Crystal & Symmetry & Method & Mean radius of the first coordination shell around the selenium site [Å] \\
\hline
Bi$_4$Sb$_2$Se$_9$ & Cm, monoclinic & r2SCAN+D3(BJ) & 2.938 \\
CH$_4$N$_2$Se & P2$_1$/c, monoclinic & HSE06+D3 & 1.786 \\
Nb$_2$MoSe$_8$ & C2/m, monoclinic & r²SCAN & 2.534 \\
In$_5$BiSe$_9$ & Cm, monoclinic & r2SCAN+D3(BJ) & 2.835 \\